Computed values

- In-Ga-Zn oxide (amorphous, 3:1:1 metal atomic ratio), O atom (bonded to 2 In and 1 Zn at 1.99 to 2.09 Å), defect-free, melt-quenched sample 2: r2SCAN with semicore states (remark: such values missed their lab check; a learned potential made the glass; the sign means little, as η is near 1) NQCC C_Q for ¹⁷O 2.59 MHz
- Ga2O3 with an amorphous structure, O atom (bonded to 3 Ga; 3.14 Å from the defect) at interstitial H (charge +1; as a hydroxyl; nearest metals Ga at 2.4 Å, Ga at 2.5 Å, Ga at 2.6 Å, Ga at 2.7 Å and Ga at 3.2 Å): LAK on r2SCAN geometries (remark: such values missed their lab check; a learned potential made the glass) NQCC C_Q for ¹⁷O 5.79 MHz
- In-Ga-Zn oxide (amorphous, 1:2:1 metal atomic ratio), O atom (bonded to 2 In and 2 Zn; 3.79 Å from the defect) at interstitial H (charge -1; as a hydroxyl; nearest metals In at 2.5 Å, In at 2.6 Å, In at 2.6 Å, Ga at 2.9 Å and In at 3.0 Å): LAK on r2SCAN geometries (remark: such values missed their lab check; a learned potential made the glass; it may ionize in a larger cell; metals trap two of the electrons, and in HSE06 such forms are almost never as stable as charge +1; includes a lasting rearrangement of the glass) NQCC C_Q for ¹⁷O -1.97 MHz
- In-Ga-Zn oxide (amorphous, 4:2:3 metal atomic ratio), O atom (bonded to 1 In, 1 Ga and 1 Zn; 3.68 Å from the defect) at an O vacancy holding two H (charge 0; as two H on metals; the missing O was bonded to 2 In and 2 Ga; nearest metals Ga at 1.7 Å, Ga at 2.2 Å, In at 2.4 Å, In at 2.4 Å and Zn at 3.6 Å): DFT (r2SCAN) (remark: such values missed their lab check; a learned potential made the glass) NQCC C_Q for ¹⁷O 5.56 MHz, η_Q 0.42
- amorphous InGaZnO4 of low density (4.75 g/cm³), O atom (bonded to 1 In, 1 Ga and 1 Zn at 1.83 to 2.09 Å), defect-free, quenched sample 3: DFT (r2SCAN) (remark: such values missed their lab check; a learned potential made the glass) NQCC C_Q for ¹⁷O 4.37 MHz, η_Q 0.68
- In-Ga-Zn oxide (amorphous, 2:1:2 metal atomic ratio), O atom (bonded to 2 In and 1 Zn; 2.96 Å from the defect) at an O vacancy holding two H (charge 0; as two H on metals; the missing O was bonded to 2 In and 2 Zn; nearest metals In at 2.2 Å, In at 2.2 Å, Zn at 2.6 Å, Zn at 3.1 Å and In at 3.7 Å): HSE06 on r2SCAN geometries (remark: such values missed their lab check; a learned potential made the glass) NQCC C_Q for ¹⁷O 5.95 MHz
- amorphous InZnO_x (In/Zn = 1/1), O atom (bonded to 3 In and 1 Zn at 2.03 to 2.41 Å), defect-free, melt-quenched sample 1: r2SCAN with semicore states (remark: such values missed their lab check; a learned potential made the glass) NQCC C_Q for ¹⁷O 3.97 MHz
- amorphous In-Ga-Zn oxide (In:Ga:Zn = 4:1:1), O atom (bonded to 2 In, 1 Ga and 1 Zn; 2.94 Å from the defect) at an O vacancy (charge +2; the missing O was bonded to 2 In, 1 Ga and 1 Zn; nearest metals Ga at 2.3 Å, In at 2.3 Å, In at 2.5 Å, Zn at 2.7 Å and In at 3.6 Å): DFT (r2SCAN) (remark: such values missed their lab check; a learned potential made the glass; includes a lasting rearrangement of the glass; the sign means little, as η is near 1) NQCC C_Q for ¹⁷O -2.75 MHz, η_Q 0.96
- In-Ga-Zn oxide (amorphous, 5:1:3 metal atomic ratio), O atom (bonded to 2 In, 1 Ga and 1 Zn at 1.86 to 2.54 Å), defect-free, melt-quenched sample 3: r2SCAN with semicore states (remark: such values missed their lab check; a learned potential made the glass) NQCC C_Q for ¹⁷O 3.11 MHz
- In-Ga-Zn oxide (amorphous, 10:1:1 metal atomic ratio), O atom (bonded to 4 In at 2.10 to 2.27 Å), defect-free, melt-quenched sample 2: HSE06 on r2SCAN geometries (remark: such values missed their lab check; a learned potential made the glass) NQCC C_Q for ¹⁷O -2.47 MHz
- In-Ga-Zn oxide (amorphous, 3:2:1 metal atomic ratio), O atom (bonded to 2 In and 1 Ga at 1.83 to 2.14 Å), defect-free, melt-quenched sample 1: DFT (r2SCAN) (remark: such values missed their lab check; a learned potential made the glass) NQCC C_Q for ¹⁷O 4.85 MHz, η_Q 0.21
- In-Ga-Zn oxide (amorphous, 2:1:1 metal atomic ratio), O atom (bonded to 1 In, 1 Ga and 1 Zn at 1.87 to 2.13 Å), defect-free, melt-quenched sample 1: DFT (r2SCAN) (remark: such values missed their lab check; a learned potential made the glass) NQCC C_Q for ¹⁷O 4.90 MHz, η_Q 0.26
- In-Ga-Zn oxide (amorphous, 3:1:2 metal atomic ratio), O atom (bonded to 1 In, 1 Ga and 2 Zn at 1.85 to 2.54 Å), defect-free, melt-quenched sample 7: HSE06 on r2SCAN geometries (remark: such values missed their lab check; a learned potential made the glass) NQCC C_Q for ¹⁷O 3.71 MHz
- amorphous InZnO_x (In/Zn = 1/5), O atom (bonded to 4 Zn; 3.19 Å from the defect) at interstitial H (charge -1; as H on metal; nearest metals Zn at 1.6 Å, Zn at 1.7 Å, Zn at 2.7 Å, Zn at 2.7 Å and Zn at 2.8 Å): HSE06 on r2SCAN geometries (remark: such values missed their lab check; a learned potential made the glass; usually not the lowest form at this charge; the sign means little, as η is near 1) NQCC C_Q for ¹⁷O -3.27 MHz
- amorphous GaZnO_x (Ga/Zn = 2/1), O atom (bonded to 3 Ga at 1.83 to 2.00 Å), defect-free, melt-quenched sample 1: r2SCAN with semicore states (remark: such values missed their lab check; a learned potential made the glass) NQCC C_Q for ¹⁷O 5.58 MHz
- In2O3 with an amorphous structure, O atom (bonded to 3 In; 2.96 Å from the defect) at interstitial H (charge +1; as a hydroxyl; nearest metals In at 2.9 Å, In at 2.9 Å, In at 2.9 Å, In at 3.1 Å and In at 3.1 Å): DFT (r2SCAN) (remark: such values missed their lab check; a learned potential made the glass) NQCC C_Q for ¹⁷O 5.86 MHz, η_Q 0.54
- amorphous InGaO_x (In/Ga = 2/1), O atom (bonded to 2 In and 1 Ga at 1.85 to 2.22 Å), defect-free, melt-quenched sample 2: HSE06 on r2SCAN geometries (remark: such values missed their lab check; a learned potential made the glass) NQCC C_Q for ¹⁷O 6.09 MHz
- In-Ga-Zn oxide (amorphous, 2:2:1 metal atomic ratio), O atom (bonded to 2 In and 1 Ga; 3.17 Å from the defect) at interstitial H (charge +1; as a hydroxyl; nearest metals Ga at 2.4 Å, Ga at 2.4 Å, In at 2.9 Å, In at 3.1 Å and Ga at 3.1 Å): LAK on r2SCAN geometries (remark: such values missed their lab check; a learned potential made the glass) NQCC C_Q for ¹⁷O -3.62 MHz
- amorphous InGaO_x (In/Ga = 3/1), O atom (bonded to 2 In and 2 Ga; 3.73 Å from the defect) at an O vacancy (charge +2; the missing O was bonded to 1 In and 2 Ga; nearest metals Ga at 2.1 Å, In at 2.3 Å, Ga at 2.8 Å, In at 3.4 Å and Ga at 3.4 Å): HSE06 on r2SCAN geometries (remark: such values missed their lab check; a learned potential made the glass; includes a lasting rearrangement of the glass; the sign means little, as η is near 1) NQCC C_Q for ¹⁷O 2.23 MHz
- amorphous In-Ga-Zn oxide (In:Ga:Zn = 1:3:2), O atom (bonded to 1 In and 3 Zn; 3.43 Å from the defect) at an O vacancy (charge 0; the missing O was bonded to 2 In and 1 Ga; nearest metals In at 1.6 Å, Ga at 1.9 Å, In at 2.0 Å, Ga at 3.2 Å and Ga at 3.2 Å): HSE06 on r2SCAN geometries (remark: such values missed their lab check; a learned potential made the glass) NQCC C_Q for ¹⁷O -3.02 MHz
- In-Ga-Zn oxide (amorphous, 1:3:6 metal atomic ratio), O atom (bonded to 3 Zn; 2.89 Å from the defect) at an O vacancy (charge 0; the missing O was bonded to 1 Ga and 3 Zn; nearest metals Zn at 1.5 Å, Ga at 1.5 Å, Zn at 2.0 Å, Zn at 2.3 Å and Zn at 3.4 Å): HSE06 on r2SCAN geometries (remark: such values missed their lab check; a learned potential made the glass) NQCC C_Q for ¹⁷O 2.96 MHz
- In-Ga-Zn oxide (amorphous, 1:1:2 metal atomic ratio), O atom (bonded to 1 In and 2 Zn; 3.11 Å from the defect) at an O vacancy holding one H (charge +1; as H on metal; the missing O was bonded to 1 In and 3 Zn; nearest metals Zn at 1.8 Å, In at 2.1 Å, Zn at 2.3 Å, Zn at 2.5 Å and Zn at 3.6 Å): DFT (r2SCAN) (remark: such values missed their lab check; a learned potential made the glass) NQCC C_Q for ¹⁷O 4.87 MHz, η_Q 0.42
- In-Ga-Zn oxide (amorphous, 5:1:6 metal atomic ratio), O atom (bonded to 1 In and 3 Zn at 1.96 to 2.15 Å), defect-free, melt-quenched sample 4: DFT (r2SCAN) (remark: such values missed their lab check; a learned potential made the glass) NQCC C_Q for ¹⁷O -2.48 MHz, η_Q 0.80
- amorphous In-Zn oxide (In:Zn = 1:3), O atom (bonded to 1 In and 2 Zn; 3.26 Å from the defect) at an O vacancy (charge 0; the missing O was bonded to 1 In and 3 Zn; nearest metals Zn at 1.7 Å, Zn at 1.9 Å, In at 2.2 Å, Zn at 2.4 Å and Zn at 3.1 Å): DFT (r2SCAN) (remark: such values missed their lab check; a learned potential made the glass; it may ionize in a larger cell) NQCC C_Q for ¹⁷O 3.42 MHz, η_Q 0.65